Computed values

formula & case & method & remark & result \\
\hline
bare TiN(100) against amorphous Al$_2$O$_3$ terminated by 7.2 OH per nm² & initial uptake of bis(tert-butylimido)bis(dimethylamido)molybdenum after the inhibitor pyridine (100 Pa; a layer with a one-molecule gap in each cell wherever it stays), precursor at 10 Pa & transition-state theory on r2SCAN+rVV10 (no better than guessing on published processes) & this method missed its lab check on sticking probabilities; first steps on ideal surfaces, not a film's selectivity; one patch of a glass that a learned potential made; the limits are for a further step that takes 1 s or no time; the slab has a lower form; this approach missed its lab check on selectivity; uptake on TiN(100) is rough & lower limit of log10(uptake rate on TiN(100) / uptake rate on Al$_2$O$_3$) at 150 °C -26.9; lower limit of log10(uptake rate on TiN(100) / uptake rate on Al$_2$O$_3$) at 250 °C -26.1; lower limit of log10(uptake rate on TiN(100) / uptake rate on Al$_2$O$_3$) at 350 °C -25.0; upper bound on log10(r_TiN(100)/r_Al$_2$O$_3$) at 150 °C -18.2; upper bound on log10(r_TiN(100)/r_Al$_2$O$_3$) at 250 °C -16.9; upper bound on log10(r_TiN(100)/r_Al$_2$O$_3$) at 350 °C -15.4 \\
AlAs & W on the Al site (WAl), charge +1, 2 unpaired electrons & DFT-HSE06 & - & d(W–As) for the 4 closest As atoms 2.46 Å; spring constant along the W–As axis for each of the 4 nearest As atoms 9.6 eV/Å² \\